DFT results

At the r²SCAN level, a neutral Ni vacancy (12-fold site) in BaNi3Ge2 (P63/mmc) (36-atom cell) shows a density of states N(E) averaged over approximately EF ± 0.4 eV of 0.579 states/eV per atom.